Calculated properties

crystal  symmetry  system  functional  remark  result
Cs2PtCl2Br2  Pmm2  -  PET-OMat-S (machine-learned potential)  -  volume 42.0 Å^3/atom
trigonal CdF6GaIn  P312, No. 149  neutral interstitial H (H_i), 27-atom host supercell, chemical potentials taken from the elemental phases  SevenNet-l3i5 (machine-learned potential)  -  ΔE_f 1.45 eV
tetragonal Ga2PoSe4  I4/m, No. 87  -  LAK  doubtful: it includes the strain energy of another functional's geometry  heat of formation -0.52 eV atom⁻¹
tetragonal Ca3Mg4 (101) surface  I4/mmm, No. 139  11.1 Å slab  r²SCAN  -  mean nearest-neighbour (NN) spacing 3.218 Å; distance between the top and bottom atomic planes of the slab 10.22 Å; minimum nearest-neighbour distance 3.015 Å
hexagonal Al2CIn (10-10) surface  P63/mmc, No. 194  8.1 Å slab  HSE06  doubtful: the k-mesh, or the interpolation on it, may be too coarse  work function 3.74 eV
orthorhombic ordered Ta2.5Nb0.5Cd2  Cmmm, No. 65  -  PBEsol+DMFT  -  long-time d-shell moment in the paramagnet (maximum over sites) 0.000 μ_B; max. instantaneous d moment 1.670 μ_B; quasiparticle mass enhancement 1.005
hexagonal Al3Ge2MnY3  P-62m, No. 189  -  SevenNet-0 (machine-learned potential)  -  isotropic shear modulus μ (Hill approximation) 28.28 GPa; isotropic Young's modulus in the Voigt–Reuss–Hill (VRH) scheme 75.59 GPa; second-order elastic constant C11 102.9 GPa; second-order elastic constant C12 59.42 GPa; second-order elastic constant C13 61.03 GPa; second-order elastic constant C33 129.4 GPa
tetragonal MnTaTi2  P4/mmm, No. 123  -  PBEsol  -  Debye temperature from elastic constants 285.2 K
triclinic BaBi2F12  P-1, No. 2  O substitutional on F (O_F) (site 4 of 6), 1 out of 24  HSE06+D3(BJ)  doubtful: the result may have an error that comes from the set-up or the analysis  calculated width of the largest electronic gap close to E_F 3.478 eV
monoclinic CuP4 (010) surface  P21/c, No. 14  7.3 Å slab  HSE06  -  DOS within ~0.2 eV of E_F 0.220 states/eV per atom
orthorhombic Cs2Ni3Te4 (110) surface  Fmmm, No. 69  11.4 Å slab  r²SCAN  -  mean nearest-neighbour (NN) spacing 2.755 Å; distance between the top and bottom atomic planes of the slab 9.970 Å; minimum nearest-neighbour distance 2.315 Å
hexagonal LaRh2 (10-10) surface  P63/mmc, No. 194  13.9 Å slab  r²SCAN  -  surface energy γ 1.49 J m-2
tetragonal BCaN3Sr2  P4/mmm, No. 123  -  PET-OMat-S (machine-learned potential)  -  volume 16.8 Å^3/atom
Mg5ZnGa6  Immm  -  r²SCAN  -  unit-cell parameter a 4.199 Å; b 8.114 Å; cell length c 12.67 Å
tetragonal Cs5F4H  I4/m, No. 87  neutral Cs self-interstitial (Cs_i), 30-atom host supercell, chemical potentials taken from the elemental phases  PBEsol  -  ΔE_f 2.95 eV
tetragonal Mg6TiY  P4/mmm, No. 123  neutral Ti-on-Y antisite (Ti_Y), supercell of 32 atoms  PBEsol  -  DOS within ~0.4 eV of E_F 0.842 states/eV per atom; spin polarisation in the vicinity of the Fermi level 1.41 %; net magnetic moment of the simulation cell (spin only) 7.856 μ_B; largest local magnetic moment (spin contribution) 1.205 μ_B